Calculated properties

Formula; Symmetry; System; Method; Result
Ta3Ni2Ga; P-1; -; r²SCAN; "density ρ 13.90 g/cm3; energy relative to the most stable decomposition products 0 meV atom⁻¹; cohesive energy E_c 6.33 eV/atom; electronic density of states at the Fermi level N(E_F) 0.74 per eV per atom"
MoNi3As3; Pmm2; -; r2SCAN+rVV10; "density ρ 8.52 g/cm3; energy relative to the most stable decomposition products 43 meV atom⁻¹; electronic density of states at the Fermi level N(E_F) 0.47 per eV per atom"
FeSeF7; #160; -; r2SCAN+U+rVV10; "density ρ 2.74 g/cm3; energy relative to the most stable decomposition products 39 meV atom⁻¹"
ZnAl2SiN4; #36; no spin; r²SCAN; "density ρ 4.09 g/cm3; cohesive energy E_c 5.33 eV/atom"
MgTiTe; #156; -; r2SCAN+rVV10; "density ρ 4.04 g/cm3; energy relative to the most stable decomposition products 139 meV atom⁻¹; cohesive energy E_c 3.63 eV/atom; electronic density of states at the Fermi level N(E_F) 0.28 per eV per atom"
Bi3O4; #225; -; r2SCAN+rVV10; "density ρ 8.04 g/cm3; energy relative to the most stable decomposition products 330 meV atom⁻¹; cohesive energy E_c 3.67 eV/atom; electronic density of states at the Fermi level N(E_F) 0.36 per eV per atom"
Te2S4; #36; no spin; r2SCAN+rVV10; "density ρ 3.91 g/cm3; cohesive energy E_c 2.83 eV/atom"
GaNbWS5; #1; -; r2SCAN+rVV10; "density ρ 5.40 g/cm3; energy relative to the most stable decomposition products 38 meV atom⁻¹; cohesive energy E_c 5.18 eV/atom"